{"compound": "diamond cubic Si", "space_group": "Fd-3m", "system": "C on Si's site next to a vacancy of Si, charge -1, spin 1/2, about Cs symmetry, nucleus: Si with 4 Si at 2.34 to 2.38 Å, 5.91 Å from the atom with the most spin, mean of 2 alike", "method": "r²SCAN on HSE06 geometries", "Voronoi spin population of the atom [electrons]": 0.026}